- tetragonal PdTl$_2$Cl$_4$ (P4/mmm): r2SCAN+rVV10 V$_{zz}$(Tl) 3.41 ×10²¹ V/m², EFG asymmetry parameter η at the Tl site 0.96, V$_{zz}$(Cl) 16.1 ×10²¹ V/m², EFG asymmetry parameter η at the Cl site 0.10, Cl quadrupolar coupling constant C$_Q$ (absolute value) 31.7 MHz, highest nuclear quadrupole resonance frequency of chlorine 15.9 MHz
- orthorhombic ZnLuRbSe$_3$ (Cmcm): r2SCAN+rVV10 effective mass of electrons 0.53 m_e
- rhombohedral VCrSe$_3$ (R$\bar{3}$): r2SCAN meta-GGA shortest Cr–Se bond length 2.53 Å, shortest V–Se bond length 2.54 Å
- orthorhombic ordered Mg$_{0.5}$Zn$_{0.5}$Te (Pnma): r2SCAN+rVV10 Zn quadrupolar coupling constant C$_Q$ (absolute value) 4.47 MHz, highest nuclear quadrupole resonance frequency of zinc 1.25 MHz
- tetragonal Ru$_3$WTa$_4$ (I4/mmm): r2SCAN meta-GGA 400–700 nm absorption cross section per volume of a sphere in water in the small-particle limit 7.2 μm²/μm³, 700–1350 nm absorption cross section per volume of a sphere in water in the small-particle limit 4.6 μm²/μm³
- Mg2Hg2IO6 (C2/m): r2SCAN meta-GGA density of states at the Fermi energy including spin-orbit interaction 0.05 per eV per atom
- triclinic C$_{11}$H$_{14}$ClN$_3$O$_2$S (P$\bar{1}$): r2SCAN+rVV10 N 2p PDOS per atom integrated over occupied states 3.7, centre of gravity of the occupied N 2p states with respect to the top of the valence band -5.19 eV, S 3p PDOS per atom integrated over occupied states 3.8, centre of gravity of the occupied S 3p states with respect to the top of the valence band -3.48 eV, Cl 3p PDOS per atom integrated over occupied states 5.1, centre of gravity of the occupied Cl 3p states with respect to the top of the valence band -3.38 eV
- orthorhombic Al$_2$GaLa$_6$ (Immm): r2SCAN meta-GGA Re ε$_r$ at 633 nm wavelength -7.3, imaginary part of the relative permittivity at 633 nm 23
- D019 GaFe$_3$: r2SCAN meta-GGA D$_{calc}$ 8.07 g/cm3
- monoclinic Ir$_2$Y$_6$O (P2$_1$/c): r2SCAN meta-GGA ρλ product along the least favorable axis 40.8 ×10⁻¹⁶ Ω m², degree of transport spin polarisation -6 %
- orthorhombic Al$_2$Ga$_9$Sr$_3$ (Immm): r2SCAN meta-GGA d$_{NN}$(Ga–Ga) 2.64 Å, shortest Ga–Al bond length 2.66 Å, shortest Sr–Ga bond length 3.24 Å
- tetragonal AlSc$_4$Ge$_7$ (I$\bar{4}$m2): r2SCAN meta-GGA unscreened Drude plasma frequency ħω_p 4.16 eV, smallest eigenvalue of the unscreened plasma frequency tensor 2.07 eV, lowest plasmon energy 16.61 eV, localized surface plasmon resonance quality factor −ε$_1$/ε$_2$ at 633 nm 0.10, absorptance averaged over the solar spectrum in the opaque limit 38 %, visible light transmission (VLT) through a 10 nm film 21 %
- wurtz-kesterite SnZnLi$_2$Se$_4$: r2SCAN meta-GGA V$_{zz}$(Zn) -0.62 ×10²¹ V/m², EFG asymmetry parameter η at the Zn site 0.56, Zn quadrupolar coupling constant C$_Q$ (absolute value) 1.82 MHz, highest nuclear quadrupole resonance frequency of zinc 0.517 MHz, V$_{zz}$(Sn) 0.87 ×10²¹ V/m², EFG asymmetry parameter η at the Sn site 0.66
- orthorhombic Ru$_2$VNb$_3$ (Cmmm), 99Ru Mössbauer spectroscopy: r2SCAN meta-GGA Ru isomer shift δ (vs. Ru metal) 0.08 mm/s, Ru Mössbauer quadrupole coupling constant e²qQ 0.26 mm/s, V$_{zz}$(Ru) 3.42 ×10²¹ V/m², EFG asymmetry parameter η at the Ru site 0.01
- monoclinic KRbSiTe$_2$Se (C2/m): r2SCAN+rVV10 V$_{zz}$(Rb) -2.78 ×10²¹ V/m², EFG asymmetry parameter η at the Rb site 0.52, Rb quadrupolar coupling constant C$_Q$ (absolute value) 8.98 MHz, highest nuclear quadrupole resonance frequency of rubidium 4.69 MHz, V$_{zz}$(K) 0.77 ×10²¹ V/m², EFG asymmetry parameter η at the K site 0.78
- trigonal ScFeAg$_2$O$_4$ (P$\bar{3}$m1): r2SCAN+U effective mass of electrons 9.80 m_e